Formula  Space group  Case  Theory  Magnetic moment of Nb at the site nearest the fault plane [μB]
AlIr  Pm-3m  Nb substituting for Ir at the (110) antiphase boundary, 1/2[1-11] translation, with the structure then moved off ideal parallel to the fault plane  DFT-r2SCAN  0.24